First-principles data

## ZnSbAsO (P4/nmm, no. 129), P = 3 GPa
LDA results
density of states within about 0.2 eV of the Fermi energy: 0.098 states/eV per atom

## Nb3WS4Se4, nanosheet, uniaxial ΔL/L0 = +1% along the in-plane direction orthogonal to a shortest lattice vector
WC results
computed electronic band gap: 0.00 eV